Computed values

normal-density amorphous SiO2 generated by bond switching, one triplet O2 molecule, passing through one cell's bottleneck ring (9 Si, 9 O), centered 1.98 Å from the nearest glass atom before insertion, nearest contact O···O = 2.49 Å; r2SCAN+rVV10 (remark: the glass is a bond-switching model; the search can miss sites where the gas takes an electron or reacts); hop distance over the barrier 6.8 Å; greatest start-to-end displacement of an atom of the glass matrix in the activated hop 0.0 Å; energy barrier for that single jump from its higher-energy side at coarser settings 1.00 eV; energy barrier for that single jump from its lower-energy side at coarser settings 1.01 eV